{"compound": "O_i in a-In-Ga-Zn-O (In:Ga:Zn = 1:1:2)", "system": "mean over sites", "method": "HSE", "remark": "a learned potential made the glass; not checked against measurements; it may sooner change its charge at most sites; a lower hop is often missed", "lowest single-hop barrier (charge 0, the O-O bond passes to another pair of O) [eV]": 1.45}
{"compound": "interstitial H in amorphous In-Ga oxide (In:Ga = 1:2)", "system": "mean over 7 sites with 1 In + 1 Ga around the site", "method": "HSE", "remark": "a learned potential made the glass; not checked against measurements; in r2SCAN it would probably ionise first at some sites; a larger cell would probably lower r2SCAN's barrier at some sites", "min. single-hop energy barrier for hydroxyl formation from H bound to metal, charge state -1 [eV]": 1.39}
{"compound": "Cl at an interstitial site in a-In2O3", "system": "mean over sites", "method": "HSE", "remark": "a learned potential made the glass; not checked against measurements; a lower hop is often missed; one hop doesn't show how mobile it is", "lowest single-hop migration barrier of Cl, charge -1 [eV]": 1.76}
{"compound": "interstitial F in amorphous In-Ga-O with an In/Ga atomic ratio of 2/1", "system": "mean over sites", "method": "HSE", "remark": "a learned potential made the glass; not checked against measurements; a lower hop is often missed; one hop doesn't show how mobile it is", "lowest single-hop migration barrier of F, charge -1 [eV]": 0.96}
{"compound": "interstitial O in amorphous Ga-Zn-O with an Ga/Zn atomic ratio of 1/1", "system": "mean over 3 sites with 2 Ga + 2 Zn around the defect's anion", "method": "HSE", "remark": "a learned potential made the glass; not checked against measurements; a lower hop is often missed", "lowest single-hop barrier (charge -2, the spare oxide ion moves on) [eV]": 0.93}
{"compound": "one F atom replacing one O atom in amorphous In-Ga-Zn oxide (In:Ga:Zn atomic ratio 1:4:1)", "system": "mean over sites", "method": "HSE06 (relaxed in HSE06)", "remark": "a learned potential made the glass; not checked against measurements; a lower hop is often missed; one hop doesn't show how mobile it is", "lowest single-hop migration barrier of F, charge +1 [eV]": 1.58}
{"compound": "O_i in a-In-Ga-Zn-O (In:Ga:Zn = 3:1:2)", "system": "mean over sites", "method": "HISS", "remark": "a learned potential made the glass; not checked against measurements; it may sooner change its charge at most sites; a lower hop is often missed", "lowest single-hop barrier (charge 0, the O-O bond passes to another pair of O) [eV]": 1.72}
{"compound": "interstitial F in amorphous Ga-Zn-O with an Ga/Zn atomic ratio of 1/2", "system": "mean over sites", "method": "DD-PBE0", "remark": "a learned potential made the glass; not checked against measurements; a lower hop is often missed; one hop doesn't show how mobile it is", "lowest single-hop migration barrier of F, charge -1 [eV]": 0.90}
{"compound": "H in an interstitial position in amorphous In-Ga-Sn-Zn oxide (In:Ga:Sn:Zn = 2:1:1:2)", "system": "mean over sites", "method": "DD-PBE0", "remark": "a learned potential made the glass; not checked against measurements; in r2SCAN it would probably ionise first at some sites", "smallest activation energy for an elementary H jump between metal cations, charge state -1 [eV]": 0.98}
{"compound": "N2 molecule at an interstitial site in amorphous InGaZnO with an In:Ga:Zn ratio of 2:1:1", "system": "mean over sites beside voids", "method": "HISS", "remark": "a learned potential made the glass; not checked against measurements; a lower hop is often missed; one hop doesn't show how mobile it is", "lowest activation barrier ΔE‡ for single-step N2 migration (charge 0) [eV]": 1.75}
{"compound": "an interstitial N2 molecule in amorphous In-Ga-Zn oxide (In:Ga:Zn = 10:1:1)", "system": "mean over sites beside voids", "method": "r²SCAN", "remark": "a learned potential made the glass; not checked against measurements; a lower hop is often missed; one hop doesn't show how mobile it is", "lowest activation barrier ΔE‡ for single-step N2 migration (charge 0) [eV]": 1.37}
{"compound": "molecular N2 at an interstitial site in a-In-Ga-O (In:Ga atomic ratio 1:1)", "system": "mean over sites beside voids", "method": "HISS", "remark": "a learned potential made the glass; not checked against measurements; a lower hop is often missed; one hop doesn't show how mobile it is", "lowest activation barrier ΔE‡ for single-step N2 migration (charge 0) [eV]": 2.15}
{"compound": "an O vacancy holding one H in amorphous In-Ga-Sn oxide (In:Ga:Sn = 4:1:1)", "system": "mean over sites", "method": "HSE", "remark": "a learned potential made the glass; not checked against measurements; in r2SCAN it would probably ionise first at some sites", "min. single-hop energy barrier for hydroxyl formation from H bound to metal, charge state +1 [eV]": 1.05, "smallest activation energy for an elementary H jump between metal cations, charge state +1 [eV]": 1.84}
{"compound": "F_i in a-In-Ga-Zn-O (In:Ga:Zn = 1:3:6)", "system": "mean over 3 sites with 3 Zn around the defect's anion", "method": "HSE", "remark": "a learned potential made the glass; not checked against measurements; a lower hop is often missed; one hop doesn't show how mobile it is", "lowest single-hop migration barrier of F, charge -1 [eV]": 1.14}
{"compound": "H2 molecule at an interstitial site in amorphous InGaZnO with an In:Ga:Zn ratio of 3:2:1", "system": "mean over sites beside voids", "method": "HISS", "remark": "a learned potential made the glass; not checked against measurements", "lowest activation barrier ΔE‡ for single-step H2 migration (charge 0) [eV]": 0.91}
{"compound": "one Cl atom replacing one O atom in amorphous In-Ga-Zn oxide (In:Ga:Zn atomic ratio 1:2:1)", "system": "mean over sites", "method": "HSE", "remark": "a learned potential made the glass; not checked against measurements; a lower hop is often missed; one hop doesn't show how mobile it is", "lowest single-hop migration barrier of Cl, charge +1 [eV]": 2.15}